Calculated properties

Crystal & Space group & System & Functional & Remark & Result \\
\hline
4H-SiC & P63mc & Al on Si's site next to a vacancy of Si, on the hexagonal site of Si and the quasi-cubic site of Si, net spin 1 μB at charge 0 and 2 μB at charge -1, in a metastable form at charge 0 & HSE06 & the same atoms are lower as another defect; may be a broken-symmetry spin state; the spin is unsure; the pair isn't bound at some charges; such barriers missed their lab check, and real ones can be far lower & hole capture barrier E_b (classical, CCD, initial charge state q = -1) 0.21 eV; hole capture barrier from Marcus theory (initial charge state -1) 0.09 eV \\
beta-Ga2O3 & C2/m & Ca on Ga's site next to a vacancy of O, on the O site with 3 Ga neighbours at a mean 1.91 Å and the Ga site with 6 O neighbours at a mean 2.00 Å, net spin 0 μB at charge +1 and 1 μB at charge 0 & r2SCAN & one charge is never the lowest (negative U); one vibration describes it poorly; from an extrapolated curve; such barriers missed their lab check, and real ones can be far lower & classical barrier to electron trapping by the defect in charge state +1, from configuration-coordinate curves 0.55 eV; E_b (Marcus), electron capture, q = +1 0.34 eV \\